Computed values

formula; system; functional; remark; result
amorphous InGaZnO4 of low density (5.24 g/cm³); "H atom (neighbours Ga at 1.65 Å (which has 3 O), Zn at 1.94 Å (3 O); nearest O at 2.58 and 2.74 Å) at an O vacancy holding one H (charge 0; as H on metal; the missing O was bonded to 1 In, 1 Ga and 1 Zn; nearest metals Ga at 1.9 Å, Zn at 2.3 Å, In at 2.3 Å, Zn at 2.7 Å and In at 3.2 Å)"; LAK on r²SCAN geometries; "a learned potential made the glass; it may ionize in a larger cell; this form is never the stable one in HSE06"; s-projected atomic spin population (PAW sphere) 0.011 electrons
amorphous In-Zn mixed oxide with a molar In-to-Zn ratio of 1:5; "H atom (neighbours Zn at 1.67 Å (which has 4 O), Zn at 1.73 Å (4 O); nearest O at 2.18 and 2.38 Å) with the most spin in its sphere at interstitial H (charge 0; as H on metal; nearest metals Zn at 1.7 Å, Zn at 1.7 Å, Zn at 2.6 Å, Zn at 2.8 Å and Zn at 2.9 Å)"; HSE06 on r²SCAN geometries; "a learned potential made the glass; this form is never the stable one in HSE06"; s-projected atomic spin population (PAW sphere) 0.205 electrons
amorphous Ga₂O₃ (a-Ga₂O₃); "Ga atom (neighbours O at 1.85, 1.87 and 1.87 Å; nearest metal Ga at 2.66 Å; 1.19 Å from the defect) with the most spin in its sphere at an O vacancy holding one H (charge 0; as H on metal; the missing O was bonded to 3 Ga; nearest metals Ga at 1.2 Å, Ga at 1.8 Å, Ga at 2.5 Å, Ga at 3.1 Å and Ga at 3.2 Å)"; LAK on r²SCAN geometries; "a learned potential made the glass; this form is never the stable one in HSE06"; "s-projected atomic spin population (PAW sphere) 0.123 electrons; p spin population ρp inside the atom's PAW sphere 0.128 electrons; local d spin magnetization in the PAW sphere 0.008 electrons"
amorphous Ga-Zn mixed oxide with a molar Ga-to-Zn ratio of 1:5; "H atom (neighbours Zn at 1.68 Å (which has 3 O), Zn at 1.83 Å (4 O); nearest O at 2.45 and 2.61 Å) at interstitial H (charge 0; as H on metal; nearest metals Zn at 1.7 Å, Zn at 1.8 Å, Zn at 3.0 Å, Zn at 3.1 Å and Zn at 3.3 Å)"; DFT-r2SCAN; "a learned potential made the glass; this form is never the stable one in HSE06"; s-projected atomic spin population (PAW sphere) 0.125 electrons
amorphous In-Ga-Zn oxide (In:Ga:Zn = 2:3:1); "O atom (neighbours Zn at 1.98 Å (which has 4 O), In at 2.01 Å (3 O), In at 2.11 Å (5 O); 3.01 Å from the defect) at an O vacancy (charge +1; the missing O was bonded to 3 In; nearest metals In at 1.7 Å, In at 2.2 Å, In at 2.3 Å, Ga at 3.1 Å and Zn at 3.4 Å)"; HSE06 on r²SCAN geometries; "a learned potential made the glass; this form is never the stable one in HSE06"; "s-projected atomic spin population (PAW sphere) 0.005 electrons; p spin population ρp inside the atom's PAW sphere 0.039 electrons"
amorphous In-Ga-Zn-O (In:Ga:Zn = 1:3:6); "Zn atom (neighbours O at 1.93, 1.97 and 2.06 Å; nearest metal Ga at 2.97 Å; 1.91 Å from the defect) at an O vacancy (charge +1; the missing O was bonded to 1 Ga and 3 Zn; nearest metals Ga at 1.8 Å, Zn at 1.9 Å, Zn at 2.3 Å, Zn at 2.7 Å and Zn at 3.0 Å)"; DFT-r2SCAN; "a learned potential made the glass; this form is never the stable one in HSE06"; "s-projected atomic spin population (PAW sphere) 0.028 electrons; p spin population ρp inside the atom's PAW sphere 0.036 electrons; local d spin magnetization in the PAW sphere 0.013 electrons"
amorphous In-Zn mixed oxide with a molar In-to-Zn ratio of 1:3; "Zn atom (neighbours O at 1.89, 1.99, 2.06 and 2.09 Å; nearest metal In at 2.99 Å; 3.25 Å from the defect) at an O vacancy holding two H (charge +1; as two H on metals; the missing O was bonded to 2 In and 2 Zn; nearest metals Zn at 1.8 Å, Zn at 2.4 Å, In at 2.5 Å, In at 2.6 Å and Zn at 2.7 Å)"; LAK on r²SCAN geometries; "a learned potential made the glass; the structure isn't a minimum in HSE06; this form is never the stable one in HSE06"; "s-projected atomic spin population (PAW sphere) -0.002 electrons; p spin population ρp inside the atom's PAW sphere -0.002 electrons; local d spin magnetization in the PAW sphere 0.004 electrons"
amorphous Ga-Zn mixed oxide with a molar Ga-to-Zn ratio of 1:2; "Zn atom (neighbours O at 1.91, 1.95 and 2.00 Å; nearest metal Zn at 2.77 Å; 1.84 Å from the defect) at an O vacancy (charge +1; the missing O was bonded to 4 Zn; nearest metals Zn at 1.8 Å, Zn at 2.0 Å, Zn at 2.1 Å, Ga at 2.9 Å and Zn at 3.0 Å)"; HSE06 on r²SCAN geometries; "a learned potential made the glass; this form is never the stable one in HSE06"; "s-projected atomic spin population (PAW sphere) 0.033 electrons; p spin population ρp inside the atom's PAW sphere 0.042 electrons; local d spin magnetization in the PAW sphere 0.010 electrons"
amorphous In-Ga-Zn-O (In:Ga:Zn = 3:1:2); "Ga atom (neighbours O at 1.83, 1.83 and 1.86 Å; nearest metal In at 2.78 Å; 1.79 Å from the defect) with the most spin in its sphere at an O vacancy (charge +1; the missing O was bonded to 1 In, 1 Ga and 2 Zn; nearest metals Ga at 1.8 Å, In at 2.0 Å, Zn at 2.6 Å, Zn at 2.8 Å and Zn at 2.9 Å)"; LAK on r²SCAN geometries; "a learned potential made the glass; the structure isn't a minimum in HSE06; this form is never the stable one in HSE06"; "s-projected atomic spin population (PAW sphere) 0.073 electrons; p spin population ρp inside the atom's PAW sphere 0.098 electrons; local d spin magnetization in the PAW sphere 0.012 electrons"
amorphous In-Ga mixed oxide with a molar In-to-Ga ratio of 1:5; "O atom (neighbours Ga at 1.85 Å (which has 4 O), Ga at 1.95 Å (5 O), In at 2.11 Å (5 O); 2.94 Å from the defect) at an O vacancy (charge +1; the missing O was bonded to 1 In and 2 Ga; nearest metals Ga at 1.8 Å, Ga at 2.0 Å, In at 2.1 Å, Ga at 3.6 Å and Ga at 3.6 Å)"; HSE06 on r²SCAN geometries; "a learned potential made the glass; this form is never the stable one in HSE06"; "s-projected atomic spin population (PAW sphere) 0.007 electrons; p spin population ρp inside the atom's PAW sphere 0.040 electrons"
amorphous In-Ga-Zn oxide (In:Ga:Zn = 1:4:1); "O atom (neighbours Ga at 1.88 Å (which has 4 O), Ga at 2.00 Å (5 O), Ga at 2.14 Å (6 O); 2.95 Å from the defect) at an O vacancy (charge +1; the missing O was bonded to 1 In and 1 Ga; nearest metals Ga at 1.9 Å, In at 1.9 Å, Ga at 2.7 Å, Zn at 3.0 Å and Ga at 3.6 Å)"; HSE06 on r²SCAN geometries; "a learned potential made the glass; this form is never the stable one in HSE06"; "s-projected atomic spin population (PAW sphere) 0.003 electrons; p spin population ρp inside the atom's PAW sphere 0.037 electrons"
amorphous In-Ga-Zn oxide (In:Ga:Zn = 1:2:1); "H atom (neighbours Zn at 1.72 Å (which has 4 O); nearest O at 2.29 and 2.31 Å) with the most spin in its sphere at interstitial H (charge 0; as H on metal; nearest metals Zn at 1.7 Å, Ga at 2.3 Å, Ga at 2.6 Å, Ga at 2.9 Å and Ga at 3.0 Å)"; DFT-r2SCAN; "a learned potential made the glass; this form is never the stable one in HSE06"; s-projected atomic spin population (PAW sphere) 0.264 electrons
amorphous In-Ga mixed oxide with a molar In-to-Ga ratio of 1:2; "O atom (neighbours Ga at 1.82 Å (which has 4 O), Ga at 1.83 Å (4 O), In at 2.20 Å (4 O); 3.16 Å from the defect) at an O vacancy (charge +1; the missing O was bonded to 1 In and 2 Ga; nearest metals In at 2.1 Å, Ga at 2.3 Å, Ga at 2.4 Å, In at 3.1 Å and Ga at 3.5 Å)"; LAK on r²SCAN geometries; "a learned potential made the glass; this form is never the stable one in HSE06"; "s-projected atomic spin population (PAW sphere) 0.008 electrons; p spin population ρp inside the atom's PAW sphere 0.047 electrons"
amorphous In-Ga mixed oxide with a molar In-to-Ga ratio of 3:1; "Ga atom (neighbours O at 1.81, 1.83 and 1.89 Å; nearest metal In at 2.97 Å; 1.86 Å from the defect) with the most spin in its sphere at an O vacancy (charge +1; the missing O was bonded to 3 In and 1 Ga; nearest metals Ga at 1.9 Å, In at 2.1 Å, In at 2.4 Å, In at 2.5 Å and In at 3.7 Å)"; HSE06 on r²SCAN geometries; "a learned potential made the glass; this form is never the stable one in HSE06"; "s-projected atomic spin population (PAW sphere) 0.052 electrons; p spin population ρp inside the atom's PAW sphere 0.073 electrons; local d spin magnetization in the PAW sphere 0.014 electrons"
amorphous In-Ga mixed oxide with a molar In-to-Ga ratio of 2:1; "O atom (neighbours Ga at 1.86 Å (which has 3 O), In at 2.09 Å (6 O), In at 2.29 Å (5 O), In at 2.37 Å (6 O); 2.78 Å from the defect) at an O vacancy (charge +1; the missing O was bonded to 1 In and 2 Ga; nearest metals Ga at 1.8 Å, Ga at 2.1 Å, In at 2.3 Å, In at 3.1 Å and In at 3.5 Å)"; LAK on r²SCAN geometries; "a learned potential made the glass; it may ionize in a larger cell; this form is never the stable one in HSE06"; "s-projected atomic spin population (PAW sphere) 0.006 electrons; p spin population ρp inside the atom's PAW sphere 0.059 electrons"
amorphous In-Ga-Zn-O (In:Ga:Zn = 2:1:2); "In atom (neighbours O at 2.00, 2.05, 2.13 and 2.18 Å; nearest metal Zn at 3.15 Å; 2.49 Å from the defect) at an O vacancy (charge +1; the missing O was bonded to 1 In and 3 Zn; nearest metals Zn at 1.5 Å, Zn at 2.1 Å, In at 2.5 Å, Zn at 3.5 Å and Ga at 3.6 Å)"; DFT-r2SCAN; "a learned potential made the glass; it may ionize in a larger cell; this form is never the stable one in HSE06"; "s-projected atomic spin population (PAW sphere) 0.012 electrons; p spin population ρp inside the atom's PAW sphere 0.012 electrons; local d spin magnetization in the PAW sphere 0.006 electrons"
amorphous Ga-Zn mixed oxide with a molar Ga-to-Zn ratio of 1:1; "Ga atom (neighbours O at 1.82, 1.83, 1.88 and 1.91 Å; nearest metal Zn at 3.03 Å; 4.11 Å from the defect) at an O vacancy holding one H (charge 0; as H on metal; the missing O was bonded to 1 Ga and 3 Zn; nearest metals Zn at 2.0 Å, Zn at 2.0 Å, Ga at 2.0 Å, Zn at 2.1 Å and Zn at 3.6 Å)"; DFT-r2SCAN; "a learned potential made the glass; this form is never the stable one in HSE06"; "s-projected atomic spin population (PAW sphere) 0.004 electrons; p spin population ρp inside the atom's PAW sphere 0.005 electrons; local d spin magnetization in the PAW sphere 0.003 electrons"
amorphous In-Ga-Zn-O (In:Ga:Zn = 1:1:2); "In atom (neighbours O at 2.08, 2.09, 2.15 and 2.17 Å; nearest metal Zn at 3.35 Å; 2.25 Å from the defect) at an O vacancy (charge +1; the missing O was bonded to 2 In and 2 Zn; nearest metals Zn at 1.7 Å, In at 2.3 Å, In at 2.8 Å, Zn at 3.1 Å and Ga at 3.1 Å)"; LAK on r²SCAN geometries; "a learned potential made the glass; it may ionize in a larger cell; this form is never the stable one in HSE06"; "s-projected atomic spin population (PAW sphere) 0.004 electrons; p spin population ρp inside the atom's PAW sphere 0.000 electrons; local d spin magnetization in the PAW sphere 0.000 electrons"
amorphous In-Ga-Zn-O (In:Ga:Zn = 1:3:2); "O atom (neighbours Ga at 1.83 Å (which has 3 O), Zn at 1.95 Å (4 O), In at 2.16 Å (5 O); 3.12 Å from the defect) at an O vacancy (charge +1; the missing O was bonded to 2 Ga and 1 Zn; nearest metals Ga at 1.9 Å, Zn at 2.0 Å, Ga at 2.2 Å, Ga at 3.7 Å and Zn at 3.9 Å)"; LAK on r²SCAN geometries; "a learned potential made the glass; this form is never the stable one in HSE06"; "s-projected atomic spin population (PAW sphere) 0.004 electrons; p spin population ρp inside the atom's PAW sphere 0.062 electrons"
amorphous In-Ga-Zn-O (In:Ga:Zn = 2:1:1); "O atom (neighbours Ga at 1.87 Å (which has 4 O), Zn at 1.96 Å (4 O), In at 2.20 Å (5 O); H at 2.24 Å; 2.24 Å from the defect) at an O vacancy holding two H (charge +1; as two H on metals; the missing O was bonded to 1 In, 1 Ga and 1 Zn; nearest metals Zn at 1.7 Å, Ga at 2.0 Å, In at 2.3 Å, Ga at 2.8 Å and Zn at 3.6 Å)"; LAK on r²SCAN geometries; "a learned potential made the glass; the structure isn't a minimum in HSE06; this form is never the stable one in HSE06"; "s-projected atomic spin population (PAW sphere) 0.003 electrons; p spin population ρp inside the atom's PAW sphere 0.095 electrons"
amorphous In-Ga-Zn-O (In:Ga:Zn = 3:2:1); "O atom (neighbours In at 2.11 Å (which has 6 O), In at 2.15 Å (5 O), In at 2.19 Å (6 O), Zn at 2.20 Å (5 O); 3.28 Å from the defect) at an O vacancy (charge +1; the missing O was bonded to 2 In and 2 Ga; nearest metals In at 2.1 Å, Ga at 2.3 Å, In at 2.3 Å, Ga at 2.4 Å and In at 3.0 Å)"; HSE06 on r²SCAN geometries; "a learned potential made the glass; it may ionize in a larger cell; this form is never the stable one in HSE06"; "s-projected atomic spin population (PAW sphere) 0.009 electrons; p spin population ρp inside the atom's PAW sphere 0.035 electrons"
amorphous In-Zn mixed oxide with a molar In-to-Zn ratio of 1:2; "O atom (neighbours Zn at 1.92 Å (which has 5 O), In at 2.09 Å (6 O), In at 2.14 Å (5 O), Zn at 2.14 Å (5 O); 2.5 Å from the defect) at interstitial H (charge 0; as H on metal; nearest metals Zn at 1.7 Å, In at 2.2 Å, Zn at 2.3 Å, Zn at 2.7 Å and In at 3.2 Å)"; LAK on r²SCAN geometries; "a learned potential made the glass; the structure isn't a minimum in HSE06; this form is never the stable one in HSE06"; "s-projected atomic spin population (PAW sphere) 0.002 electrons; p spin population ρp inside the atom's PAW sphere 0.080 electrons"
amorphous In-Ga-Zn-O (In:Ga:Zn = 1:1:4); "O atom (neighbours Zn at 2.02 Å (which has 3 O), In at 2.05 Å (4 O), In at 2.07 Å (5 O); 2.37 Å from the defect) at an O vacancy holding two H (charge +1; as two H on metals; the missing O was bonded to 1 In and 3 Zn; nearest metals Zn at 1.8 Å, Zn at 1.9 Å, Zn at 2.1 Å, In at 2.6 Å and Ga at 3.2 Å)"; LAK on r²SCAN geometries; "a learned potential made the glass; this form is never the stable one in HSE06"; "s-projected atomic spin population (PAW sphere) 0.006 electrons; p spin population ρp inside the atom's PAW sphere 0.091 electrons"
amorphous Ga-Zn oxide (Ga:Zn = 2:1); "Ga atom (neighbours O at 1.80, 1.82, 1.88 and 1.89 Å; nearest metal Ga at 2.98 Å; 4.26 Å from the defect) at an O vacancy (charge +1; the missing O was bonded to 3 Ga; nearest metals Ga at 1.6 Å, Ga at 1.9 Å, Ga at 2.2 Å, Zn at 3.4 Å and Ga at 3.5 Å)"; LAK on r²SCAN geometries; "a learned potential made the glass; this form is never the stable one in HSE06"; "s-projected atomic spin population (PAW sphere) 0.001 electrons; p spin population ρp inside the atom's PAW sphere 0.002 electrons; local d spin magnetization in the PAW sphere 0.001 electrons"
amorphous In-Zn mixed oxide with a molar In-to-Zn ratio of 2:1; "In atom (neighbours O at 2.10, 2.11, 2.14, 2.17, 2.21 and 2.34 Å; nearest metal Zn at 3.12 Å; 2.91 Å from the defect) at interstitial H (charge 0; as H on metal; nearest metals Zn at 1.8 Å, Zn at 1.9 Å, Zn at 2.4 Å, In at 2.6 Å and In at 2.9 Å)"; LAK on r²SCAN geometries; "a learned potential made the glass; the structure isn't a minimum in HSE06; this form is never the stable one in HSE06"; "s-projected atomic spin population (PAW sphere) -0.002 electrons; p spin population ρp inside the atom's PAW sphere -0.003 electrons; local d spin magnetization in the PAW sphere 0.000 electrons"
amorphous Ga-Zn mixed oxide with a molar Ga-to-Zn ratio of 5:1; "Ga atom (neighbours O at 1.84, 1.85, 1.87 and 1.87 Å; nearest metal Zn at 2.80 Å; 5.1 Å from the defect) at an O vacancy (charge +1; the missing O was bonded to 3 Ga; nearest metals Ga at 2.0 Å, Ga at 2.4 Å, Ga at 2.5 Å, Ga at 3.1 Å and Zn at 3.5 Å)"; DFT-r2SCAN; "a learned potential made the glass; this form is never the stable one in HSE06"; "s-projected atomic spin population (PAW sphere) 0.006 electrons; p spin population ρp inside the atom's PAW sphere 0.004 electrons; local d spin magnetization in the PAW sphere 0.001 electrons"
amorphous In-Zn mixed oxide with a molar In-to-Zn ratio of 1:1; "Zn atom (neighbours O at 1.95, 1.97, 1.98 and 2.03 Å; H at 1.74 Å; nearest metal Zn at 2.92 Å; 1.74 Å from the defect) at interstitial H (charge 0; as H on metal; nearest metals Zn at 1.7 Å, Zn at 1.8 Å, In at 3.0 Å, In at 3.1 Å and Zn at 3.2 Å)"; DFT-r2SCAN; "a learned potential made the glass; the structure isn't a minimum in HSE06; this form is never the stable one in HSE06"; "s-projected atomic spin population (PAW sphere) -0.013 electrons; p spin population ρp inside the atom's PAW sphere -0.010 electrons; local d spin magnetization in the PAW sphere 0.087 electrons"
amorphous In-Ga-Zn-O (In:Ga:Zn = 3:1:1); "O atom (neighbours In at 2.09 Å (which has 4 O), In at 2.21 Å (6 O), In at 2.26 Å (6 O), In at 2.27 Å (4 O); 2.47 Å from the defect) at an O vacancy (charge +1; the missing O was bonded to 2 In and 2 Zn; nearest metals Zn at 1.7 Å, In at 2.1 Å, Zn at 2.3 Å, In at 2.4 Å and In at 3.8 Å)"; DFT-r2SCAN; "a learned potential made the glass; it may ionize in a larger cell; this form is never the stable one in HSE06"; "s-projected atomic spin population (PAW sphere) 0.009 electrons; p spin population ρp inside the atom's PAW sphere 0.063 electrons"
amorphous In-Ga-Zn-O (In:Ga:Zn = 2:1:3); "Ga atom (neighbours O at 1.81, 1.86, 2.09 and 2.10 Å; nearest metal Zn at 2.92 Å; 1.85 Å from the defect) with the most spin in its sphere at an O vacancy (charge +1; the missing O was bonded to 2 In, 1 Ga and 1 Zn; nearest metals Ga at 1.8 Å, In at 2.3 Å, In at 2.4 Å, Zn at 2.5 Å and Ga at 3.2 Å)"; HSE06 on r²SCAN geometries; "a learned potential made the glass; it may ionize in a larger cell; this form is never the stable one in HSE06"; "s-projected atomic spin population (PAW sphere) 0.057 electrons; p spin population ρp inside the atom's PAW sphere 0.053 electrons; local d spin magnetization in the PAW sphere 0.012 electrons"